DFT results

| Crystal | Space group | System | Functional | Result |
|---|---|---|---|---|
| TlMoOCl₄ | C2 | free-standing 2D crystal, 1-layer slab | r2SCAN+rVV10 | energy of cleavage 0.24 J/m2 |
| CsNaZnS₂ (cesium sodium zinc sulfide) | C2/c | - | PET-OMAD-S (machine-learned potential) | lowest zone-centre optic mode frequency (negative when imaginary) 30.00 cm-1 |
| Pt₃CdO₆ (platinum cadmium oxide) | Cmmm | Zn_Cd defect, site fraction 1/4 | DD-r2SCANH | calculated widest DOS gap near the Fermi level EF 0.996 eV; calculated HOMO-LUMO gap 0.996 eV |
| Na₃YCl₆ (sodium yttrium chloride) | R-3 | - | DD-r2SCANH | calculated VBM–CBM gap 8.96 eV |
| Mo-Al compound MoAl₅ | R-3c | Ni_Al defect (next to 9 Al and 3 Mo), site fraction 1/40 | r2SCAN+rVV10 | density of electronic states g(E) within roughly 0.4 eV on either side of the Fermi level 0.224 states/eV per atom |
| La-Rh-Ga compound LaRhGa₃ | I4mm | - | HISS | density of electronic states g(E) within roughly 0.4 eV on either side of the Fermi level 0.443 states/eV per atom |
| Cu3PSe4 | Pmn21 | Sn substituting for Cu (site 1 of 2), 1 in 12 | SevenNet-0 (machine-learned potential) | substitutional energy 0.18 eV |
| ordered PbS₀.₃₇₅Se₀.₅Te₀.₁₂₅ | P4/mmm | - | DFT (LDA) | calculated HOMO-LUMO gap 0.000 eV |
| ordered Sr₀.₂₅Ca₀.₇₅HfO₃ | Pm | Ba_Ca defect (site 2 of 3), site fraction 1/6 | r2SCAN+rVV10 | calculated widest DOS gap near the Fermi level EF 4.894 eV; calculated HOMO-LUMO gap 4.894 eV |
| Pb2SnBr6 | R-3m | Ga substituting for Sn, 1 in 4 | DFT-HSE06 | calculated widest DOS gap near the Fermi level EF 1.108 eV; calculated HOMO-LUMO gap 0.774 eV; M_tot per cell 1 μB; maximum spin magnetic moment on a single atom 0.391 μB |
| Hf4SbAs2P | P-6m2 | (11-20) surface, 9.4 Å film | DFT-r2SCAN | mean nearest-neighbor separation 2.614 Å; z_max − z_min of the slab's atomic positions 8.393 Å; minimum nearest-neighbour distance 2.520 Å |
| La-Zn-Al compound La₄ZnAl₂ | R-3m | (10-11) surface, t_film = 8.9 Å | DFT-r2SCAN | workfunction 2.94 eV |